Simulation summary

We ran r2SCAN molecular dynamics on one impact of a neutral 50 eV Ar atom on initially adsorbate-free p(2×2) asymmetric-dimer Si(100) slab with F added at an areal density of 13.5 nm⁻² (incident at 55° from the normal, on a line that passes 1.98 Å from F 1.0 Å above the top and 0.81 Å from F 0.9 Å above the top, slab at 0 K, depths below the host's highest atom, negative above it) (remark: one trajectory, not a mean) and found that its kinetic energy of the slab (at 0.8 fs) is 0.00 eV, its kinetic energy of the slab (at 5 fs) is 0.00 eV, its kinetic energy of the slab (at 9.2 fs) is 0.00 eV, its kinetic energy of the slab (at 13.4 fs) is 0.05 eV, its kinetic energy of the slab (at 17.7 fs) is 0.22 eV and its kinetic energy of the slab (at 21.9 fs) is 0.31 eV.
We ran r2SCAN molecular dynamics on one impact of a neutral 50 eV Ar atom on fluorinated monoclinic HfO2(-111), with 18.3 F per nm², after adding 6.1 HF per nm² (incident along the normal, on a line that passes 1.12 Å from H 2.2 Å below the top and 0.58 Å from O 2.9 Å below the top, slab at 0 K, depths below the host's highest atom, negative above it) (remark: the total energy wasn't well conserved; one trajectory, not a mean) and found that its kinetic energy of the slab (at 26 fs) is 0.02 eV, its kinetic energy of the slab (at 30.2 fs) is 0.35 eV, its kinetic energy of the slab (at 44.6 fs) is 27.42 eV, its kinetic energy of the slab (at 51.6 fs) is 23.02 eV, its kinetic energy of the slab (at 109.9 fs) is 19.32 eV and its kinetic energy of the slab (at 220.5 fs) is 17.16 eV.
When one impact of a neutral 25 eV Cl atom on clean (100) surface of TiN (incident along the normal, on a line that passes 1.08 Å from N at the top and 1.12 Å from Ti 0.2 Å below the top, slab at 0 K, depths below the host's highest atom, negative above it) is calculated with r2SCAN molecular dynamics (remark: the total energy wasn't well conserved; one trajectory, not a mean), the kinetic energy of the slab (at 0.7 fs) is 0.00 eV, the kinetic energy of the slab (at 5.8 fs) is 0.05 eV, the kinetic energy of the slab (at 10.9 fs) is 0.23 eV, the kinetic energy of the slab (at 16.3 fs) is 0.88 eV, the kinetic energy of the slab (at 21 fs) is 3.27 eV and the kinetic energy of the slab (at 24.9 fs) is 8.50 eV.
We ran r2SCAN molecular dynamics on one impact of a neutral 50 eV Ar atom on clean (111) surface of copper (incident at 55° from the normal, on a line that passes 1.26 Å from Cu at the top and 0.38 Å from Cu at the top, slab at 0 K, depths below the host's highest atom, negative above it) (remark: one trajectory, not a mean) and found that its kinetic energy of the slab (at 0.8 fs) is 0.00 eV, its kinetic energy of the slab (at 5 fs) is 0.00 eV, its kinetic energy of the slab (at 9.2 fs) is 0.00 eV, its kinetic energy of the slab (at 13.4 fs) is 0.00 eV, its kinetic energy of the slab (at 17.6 fs) is 0.00 eV and its kinetic energy of the slab (at 21.8 fs) is 0.01 eV.
When one impact of a neutral 25 eV Ar atom on amorphous SiO2 bearing F, in a rearranged configuration (incident along the normal, aimed at a point 0.1 Å from the highest atom, which is F, on a line that passes 0.10 Å from F 0.8 Å above the top and 1.02 Å from Si 0.4 Å below the top, slab at 0 K, depths below the host's highest atom, negative above it) is calculated with r2SCAN molecular dynamics (remark: the total energy wasn't well conserved; one trajectory, not a mean; a learned potential made the glass), the kinetic energy of the slab (at 1.2 fs) is 0.00 eV, the kinetic energy of the slab (at 7.1 fs) is 0.00 eV, the kinetic energy of the slab (at 13.1 fs) is 0.09 eV, the kinetic energy of the slab (at 20 fs) is 4.62 eV, the kinetic energy of the slab (at 41.5 fs) is 17.14 eV and the kinetic energy of the slab (at 74.8 fs) is 14.08 eV.